Simulation summary

HSE06 gives CuRu₅Pt₂Zn₂ (C2, #5) (remark: doubtful: the cell and its end members may not have kept one structure) an excess enthalpy over a mechanical mixture of C2/c Cu₃PtZn and C2/c Ru₃PtZn of 111.8 meV atom⁻¹.